rutile-phase TiO2 containing 1 Al and 1 Ta in place of Ti atoms per 8 formula units, lowest arrangement found, (110) film clamped to the lattice of IrO2, space group Cm, the ideal rutile cell's axes a ≤ b, single domain at 0 K and fixed strain by r2SCAN+rVV10 with PBEsol's Born charges and ε∞ (remark: this method missed its lab check; for one orientation of the dopants; seems to include a switch that may be irreversible; the cell is polar, so this may be a frozen ferroelectric's response; r2SCAN+rVV10 missed a lab check of how strain shifts anatase's soft mode; undoped rutile TiO2 comes out much too soft) → change in out-of-plane polarization from 0 to 1 MV/cm, for the softer sign of the field 25.22 μC cm⁻², electrostatic energy density stored at 1 MV/cm in the dielectrically softer direction along the film normal 6.06 J/cm³
the reactant complex of the gas-phase ligand exchange MoO2Cl2 + Al(N(CH3)2)3 → MoO2(N(CH3)2)Cl + Al(N(CH3)2)2Cl, singlet by ωB97M-V//ωB97X-D3(BJ) (remark: not checked against measurements) → enthalpy change from the free reactants at 298 K -128.8 kJ mol⁻¹
amorphous In-Zn oxide (In:Zn = 1:3), Zn atom (bonded to 5 O; to 3 O without the defect; 3.49 Å from the defect) at interstitial H (charge -1; as H on metal; nearest metals Zn at 1.7 Å, Zn at 1.7 Å, In at 2.6 Å, Zn at 2.8 Å and Zn at 3.0 Å) by DFT-r2SCAN (remark: not checked against measurements; a learned potential made the glass; usually not the lowest form at this charge; includes a lasting rearrangement of the glass; without the cell's charged background, about 0.2 eV higher per unit of positive charge; with the core hole its sign may differ) → initial-state Zn 1s binding energy relative to the average for zinc in the defect-free film -0.07 eV, defect-induced initial-state shift in the Zn 1s binding energy of the same atom -0.49 eV
H atom transfer from adsorbed SiHI3 to the Si-terminated NiSi2(111) surface, leaving SiI3* by rev-vdW-DF2 (remark: this method missed its lab check) → reaction barrier measured from the adsorbed reactant 0.47 eV, ETS − E(gas-phase reactant) -0.22 eV
amorphous oxide of In and Ga in the atomic ratio 1:1, random atom, defect-free by LAK ΔSCF on r2SCAN geometries (remark: not checked against measurements; a learned potential made the glass) → mean O 1s core-level binding-energy shift over the 3 sites bonded to 3 In (relative to the O mean in the defect-free film) -0.59 eV, relative O 1s binding energy (O mean in the defect-free film set to zero), mean across the 5 sites with 3 In + 1 Ga coordination 0.20 eV, relative O 1s binding energy (O mean in the defect-free film set to zero), mean across the 8 sites with 1 In + 2 Ga coordination 0.24 eV
the gas-phase dissociative electron attachment e⁻ + GeH3(OMe) → GeH2(OMe) + H⁻ by PBE0-D3(BJ)//ωB97X-D3(BJ) (remark: not checked against measurements) → 0 K thermochemical threshold energy 2.78 eV
SiHMe3 adsorbed on fluorinated β-Ga2O3(010), with 2.9 terminal F and 8.7 bridging F per nm², coverage 0.73 per nm², reacted: split into SiC3H9 (on F) and H (on Ga), 1 Si-H bond opened by ωB97M-V//r2SCAN+rVV10 (remark: not checked against measurements; the surface is metastable, as it has a lower form; other products may be lower) → reactive adsorption energy from the gas (negative if exothermic) -2.04 eV
Mg in place of one Si atom in the top plane of the Si-terminated IrSi(011) surface, axes b < a < c by RPBE on rescaled rev-vdW-DF2 geometries (remark: the same calculation in rev-vdW-DF2 missed its lab check on pure metals; reference state: a whole plane shifted sideways, so it may depend on the slab's size) → segregation energy ΔE_seg referenced to a like site 4.5 Å beneath the surface (negative values favour this site) -1.09 eV
oxygen vacancy after NH addition in the near-interface region of an all-amorphous SiO2-on-InGaZnO4 stack (model #2), 3.2 Å into the amorphous InGaZnO4 from interface 1 by DFT-HSE06 (remark: one site in one model; the passivant doesn't stay bonded at the defect; this method missed its lab check) → 14N isotropic hyperfine interaction at the main spin-bearing atom, charge state +1 34.7 MHz
Ta2N (space group P-31m), Ag on N's site, the lowest of the inequivalent sites, rich limits set by the pure elements or spontaneous vacancies, ignoring other compounds by DFT-r2SCAN (remark: not checked against measurements) → solution energy of Ag under Ta-rich conditions, relative to bulk Ag 6.55 eV, solution energy of Ag under N-rich conditions, relative to bulk Ag 9.63 eV
the aqueous reaction HF + Ga(OH)2(OGa(OH)2(H2O))(H2O) → GaF(OH)2(H2O) + Ga(OH)3(H2O), undissociated molecules at 1 mol/L in pure water, no explicit solvent by DLPNO-CCSD(T)/CBS//B3LYP-D4 plus ωB97M-V/SMD solvation (remark: checked against only a few measurements; the continuum hydrates HF too weakly) → Gibbs free energy of reaction at 25 °C -4.4 kJ mol⁻¹
HfF4(100), ligand transfer F* + Hacac → acac* + HF, which hands acac to a top Hf atom (originally bonded to 6 F), 1.52 nm² cell by r2SCAN+rVV10 → zero-point correction to the activation barrier from the adsorbed state -0.12 eV, ΔZPE‡ (separated reactants → TS) -0.07 eV, zero-point energy contribution to the adsorption energy prior to reaction 0.05 eV, zero-point vibrational energy correction to the overall reaction energy, separated reactants to separated products -0.09 eV
amorphous In-Zn oxide (In:Zn = 1:2), Zn atom (bonded to 4 O; 3.55 Å from the defect) at an O vacancy (charge 0; the missing O was bonded to 2 In and 2 Zn; nearest metals Zn at 1.7 Å, In at 1.8 Å, In at 2.1 Å, Zn at 2.9 Å and Zn at 3.5 Å) by DFT-r2SCAN (remark: not checked against measurements; a learned potential made the glass; it may ionize in a larger cell; with the core hole its sign may differ) → initial-state Zn 1s binding energy relative to the average for zinc in the defect-free film 0.06 eV, defect-induced initial-state shift in the Zn 1s binding energy of the same atom -0.08 eV
antipolar orthorhombic (Pbca) ZrO2 with Ce on 6.25% of the cation sites, clamped to the polar phase's (111) plane at +3% biaxial strain, in its own lowest orientation, one quasi-random Zr30Ce2O64 cell by r2SCAN+rVV10 (remark: not checked against measurements) → energy relative to the polar orthorhombic Pca2_1 film 3.7 meV per formula unit
the reaction CH2CC* → CH2C* + C* on Mo/N-terminated β-Mo2N(001) by harmonic transition-state theory on rev-vdW-DF2 (remark: this method missed its lab check on barriers; the program warned about an electronic state) → lg(k_fwd/s⁻¹) at 200 °C -3.6, lg(k_fwd/s⁻¹) at 300 °C -0.5, lg(k_fwd/s⁻¹) at 400 °C 1.7
loss of one F atom from adsorbed Al(CH3)3F to the Ru(0001) surface, leaving Al(CH3)3* and F* by rev-vdW-DF2 (remark: this method puts whole depositions too far uphill; a bond is so stretched that an adsorbate may be little more than its pieces; a pose with a barely broken bond is lower) → ΔE_rxn (species adsorbed separately) 1.46 eV
bare Si(100), with buckled dimers (p(2×2)), band of the C-H stretch of CH2 bonded to C and N (mixed with the symmetric C-H stretch of CH3 bonded to N; the lower in wavenumber of 2 such; 2 modes per cell) at the reacting site after the step Hf(NEtMe)4 → Hf(NEtMe)3* + NEtMe*, 1.2 nm² cell by DFT-PBEsol (remark: not checked against measurements; the product may have lower forms) → integrated IR absorption intensity per cell, polarised along the surface normal 16 km/mol
nitrogen incorporated in place of oxygen in an amorphous In-Zn-O network (In-to-Zn ratio of 1 to 1), at an O site originally bonded to Zn at 1.97 Å, Zn at 1.98 Å, Zn at 2.02 Å, In at 2.21 Å by HISS (remark: a learned potential made the glass; not checked against measurements, and a related check on crystals missed; one site in one model) → trap depth Ec − Et (+1/-1) 0.93 eV, trap level Et − Ev (+1/-1) 1.83 eV
second transition state in the aqueous cleavage of the Si-Si bond of Si(OH)-Si across the dimer of a nine-atom cage cut from Si(100) and capped with H (a cluster model of silicon) by F⁻, 3 further explicit waters, etchant at 1 mol/L, associative path; at this point: Si-Si breaks by B3LYP-D4/C-PCM → d(Si–Si) for the bond to the leaving group 3.303 angstrom, magnitude of the unstable-mode frequency 45 cm-1
cubic AlSb (space group F-43m), shear displacement of 1/6[11-2] across the (111) slip plane, in the glide set, beside an intrinsic fault, as in twinning by DFT-r2SCAN → slip vector magnitude 2.522 angstrom
ZrO2:Si (Pca2₁, Si on 6.25% of cation sites), (111) film at 0% biaxial strain, one quasi-random Zr30Si2O64 cell by r2SCAN+rVV10 → mean net Bader charge of Si 3.30 e, mean net Bader charge of Zr 2.69 e, mean net Bader charge of O -1.36 e
w-Zn0.917Be0.083O with a 180° domain wall on (11-20), the armchair inversion boundary, one random arrangement of 240 sites by PBEsol on r2SCAN+rVV10 geometries (remark: not checked against measurements) → domain wall energy density 194 mJ/m², average domain wall migration barrier per unit area for a one-step advance of a flat wall 137 mJ/m²
(101) face of α-cristobalite (SiO2) bearing 4.9 single silanols (≡Si–OH) per square nanometre, reaction O-InMe2* + O → O-InMe(CH2)* + OH (hydrogen abstraction by a radical; following O-H* + InMe3 → O-InMe2* + CH4; the grafted In is bonded to one O and one OH of the surface), 1.63 nm² cell by rev-vdW-DF2//r2SCAN+rVV10 (remark: not checked against measurements; no other adsorption site was searched) → adsorption energy E_ads of the reactant (negative = exothermic) -0.56 eV
interstitial hydrogen in amorphous indium gallium zinc oxide (In:Ga:Zn = 5:1:6), mean over O sites bonded to 2 In + 1 Zn by DFT-r2SCAN (remark: a learned potential made the glass; not checked against measurements) → energy offset from the mean O site, q = +1 -0.35 eV